Computed values

compound; symmetry; system; experiment; method; calculated energy gap [eV]
rutile titanium dioxide; -; +0.75% uniaxial strain along [001]; unstrained TiO2 (rutile, P42/mnm): band gap 3.0 eV; hybrid DFT (HSE06); 3.39
rhenium hexachloride (ReCl6); R-3, no. 148; at 2 GPa; -; DFT (LDA); 0.00
MgSnO2; Imma, no. 74; +1.5% uniaxial strain along [010]; -; PBE+D3(BJ); 1.63
VZrCN; R3m, no. 160; -; -; DFT-PBE; 0.00
NaLiTaNbO6; R3; +2% biaxial strain in the (10-10) plane; -; PBE0@PBE; 5.70
tin diselenide (SnSe2); -; atomically thin sheet, -1.2% biaxial strain in its plane; -; HSE06@PBE; 1.35
KLiSnN2; P-4m2, no. 115; +0.5% biaxial strain in the (100) plane; -; GW (G0W0 from PBEsol); 1.25
KNaSbNbO6; F-43m; +3% biaxial strain in the (110) plane, other dimensions held; -; GW (G0W0 from PBE); 2.94